Computed values

RPBE run on NiAuIn2 (211) surface (Fm-3m) (remark: relaxed again to a volume 10% larger than its try's) finished: adsorption energy of CO calculated with the RPBE functional = -1.20 eV, adsorption energy of COOH calculated with the RPBE functional = -0.54 eV, RPBE adsorption energy difference (CO minus COOH) = -0.66 eV
RPBE run on Ti6C3O2 (C2/m), (131) surface finished: adsorption energy of CO calculated with the RPBE functional = -2.36 eV
RPBE run on Rb3AgSi4 (010) surface (Pmmn) (remark: relaxed again to a volume 9% larger than its try's) finished: adsorption energy of CO calculated with the RPBE functional = -0.26 eV
RPBE run on HfTaRe (001) surface (P4/nmm) finished: adsorption energy of CO calculated with the RPBE functional = -3.19 eV
RPBE run on Cd2Sn2Sb3As (110) surface (C2) (remark: relaxed again to a volume 9% larger than its try's) finished: adsorption energy of CO calculated with the RPBE functional = -0.04 eV, adsorption energy of COOH calculated with the RPBE functional = 0.08 eV, RPBE adsorption energy difference (CO minus COOH) = -0.12 eV
RPBE run on FeIr5 (001) surface (C2/m), slab: large finished: adsorption energy of CO calculated with the RPBE functional = -1.952 eV
RPBE run on Sc3ZrBN3 (100) surface (Pm-3m) finished: adsorption energy of CO calculated with the RPBE functional = -2.804 eV
RPBE run on CdZnTe2 (P-4m2), (112) surface (remark: relaxed again to a volume 9% larger than its try's) finished: adsorption energy of CO calculated with the RPBE functional = -0.04 eV
RPBE run on TlCuHfS3 (010) surface (Cmcm) finished: adsorption energy of CO calculated with the RPBE functional = -0.05 eV
RPBE run on Hf3Ti2Ge3 (0001) surface (P6_3/mcm) finished: adsorption energy of CO calculated with the RPBE functional = -2.011 eV
RPBE run on SrRhSn4 (010) surface (Cmcm) finished: adsorption energy of CO calculated with the RPBE functional = -0.26 eV
RPBE run on Hf2Mo2C3 (10-17) surface (R-3m) finished: adsorption energy of CO calculated with the RPBE functional = -1.29 eV